Within r²SCAN+rVV10, In4Br7 [R-3m] is found to have an E above hull of 35 meV per atom, a crystal binding energy relative to isolated atoms of 2.76 eV/atom and a volumetric mass density of 4.50 g cm⁻³.
W4Ta3La7O30 [P-1] was studied in DFT-r2SCAN, where its elastic stiffness C44 equals 60.9 GPa, its elastic stiffness C55 equals 46.2 GPa, its elastic stiffness C66 equals 48.8 GPa, its elastic stiffness C14 equals -2.7 GPa, its elastic stiffness C15 equals 0.4 GPa and its elastic stiffness C16 equals -3.3 GPa.
FrCuF5 [Immm] was studied in DFT-r2SCAN, where its theoretical energy gap equals 0.69 eV.
Within r²SCAN+U+rVV10, V2ZnCl6 [C2/m] is found to have an average volume per atom of 21.4 Å3/atom.
GaZnIrSc [F-43m] was studied in DFT-r2SCAN, where its plasma frequency ωp equals 5.22 eV, its √⟨v_F²⟩ equals 7.30 ×10⁵ m/s and its figure of merit ρ0λ equals 13.5 ×10⁻¹⁶ Ω m².
Within r²SCAN+U, alpha-CrPO4-type SrCo2FeP3O12 is found to have a band gap pressure coefficient of -3.0 meV/GPa, a theoretical hydrostatic deformation potential of the gap (dE_g/dlnV) of 0.36 eV, a theoretical dE_g^dir/d ln V of 0.36 eV, a normalized volume derivative of the magnetic moment, (V/M)(dM/dV) of 0.04 and a K of 117 GPa.
Within DFT-r2SCAN, InPd2Sc2 [P4/mbm] is found to have a D(EF) of 0.43 per eV per atom.
Sr2Pd3Ga4Ge [P-4m2] was studied in DFT-r2SCAN, where its average net Bader charge per Sr atom equals 1.40 e, its average net Bader charge per Pd atom equals -0.95 e, its average net Bader charge per Ga atom equals 0.14 e and its average net Bader charge per Ge atom equals -0.49 e.
Hf3Fe2 [P4/mmm] was studied in DFT-r2SCAN (remark: metallic, and in good metals electrons carry most of the heat), where its Pugh's ductility index (B/G) equals 1.98, its speed of sound (longitudinal) equals 4.20 km/s, its shear wave velocity equals 2.31 km/s, its average speed of sound equals 2.57 km/s, its θ_Debye equals 299 K and its minimum lattice thermal conductivity κ_min equals 0.75 W m-1 K-1.
Within DFT-r2SCAN, Al2Ca5Si3O14 [C2/c] is found to have an E above hull of 57 meV per atom, a crystal binding energy relative to isolated atoms of 6.24 eV/atom and a volumetric mass density of 3.74 g cm⁻³.
Within DFT-r2SCAN, LiGaS2O8 [C2/m] is found to have a 2p orbital population per O atom (occupied states) of 4.9 and a normalized first moment of the occupied O 2p projected density of states about the VBM of -3.15 eV.
Within r²SCAN+rVV10, Bi2In2Cs2O [C2/m] is found to have an electron mass parallel to the b-axis of 0.12 m₀, an electron effective mass in a direction tilted 15 degrees from the a axis of 0.57 m₀ and an electron effective mass at 15° from the normal to the ab plane of 1.1 m₀.
Within DFT-r2SCAN, Zr13Ru2 [P-1] is found to have an average net Bader charge per Zr atom of 0.38 e and an average net Bader charge per Ru atom of -2.49 e.
Cr4GeTe8 [F-43m] was studied in r²SCAN+rVV10, where its elastic stiffness C11 equals 59.4 GPa, its elastic stiffness C12 equals 32.2 GPa and its elastic stiffness C44 equals 18.5 GPa.
Within DFT-r2SCAN, La3In2 [Immm] is found to have a nearest-neighbour In–In distance of 2.96 Å, a nearest-neighbour La–La distance of 3.13 Å and a shortest La–In bond length of 3.35 Å.
Within DFT-r2SCAN, Co3Mn [P4/mmm] is found to have an ε2^inter(0.5 eV) of 34, an ε2^inter(0.75 eV) of 26, an ε2^inter(1 eV) of 30, an ε2^inter(1.25 eV) of 30, an ε2^inter(1.5 eV) of 27 and an ε2^inter(2 eV) of 22.